Within BEEF-vdW, VFeSb (P63/mmc) (remark: doubtful) is found to have a largest single-site spin moment (m_max) of 0.542 Bohr magnetons.

A neutral Se vacancy defect (site 3 of 3) in trigonal TaHf2S3Se3 (#156) (supercell size: 36 atoms) was studied in LDA, where its density of states N(E) averaged over approximately EF ± 0.4 eV equals 0.405 states/eV per atom.

Within GGA-PBEsol, Fe substituting for Co in HfTiMoCo (F-43m) (1 in 8) is found to have a density of states N(E) averaged over approximately EF ± 0.4 eV of 0.928 states/eV per atom, a spin polarisation in the vicinity of the Fermi level of -7.97 % and a largest single-site spin moment (m_max) of 0.805 Bohr magnetons.

Within GGA-PBEsol, a (100)-oriented surface of orthorhombic MnCaOS (#36) (3.7 Å slab) (remark: not the ground state; doubtful: the cells may differ in a second way, such as a distortion that only some of them made, so their differences needn't come from the stated change) is found to have an ionization potential (IP) of 3.57 eV.